Computed values

According to HSE, Zr<sub>6</sub>C<sub>5</sub> (No. 12) (using the Ti<sub>6</sub>C<sub>5</sub> cell parameters) has a N(E) within ~0.4 eV of E<sub>F</sub> of 0.172 states/eV per atom.